crystal  symmetry  functional  result
Rb2Ca(SeO3)2  R-3m, rhombohedral  r2SCAN + spin-orbit coupling  energy separation of the spin-split valence bands 0.00 meV; k-linear spin-splitting coefficient of the valence band 0.00 eV Å; CB spin splitting 0.00 meV; conduction-band spin-splitting coefficient α 0.00 eV Å
lithium manganese zirconium selenide Li3MnZr2Se6  C2/m, monoclinic  r2SCAN  dNN(Zr–Se) 2.71 Å; dNN(Mn–Se) 2.72 Å; dNN(Li–Se) 2.74 Å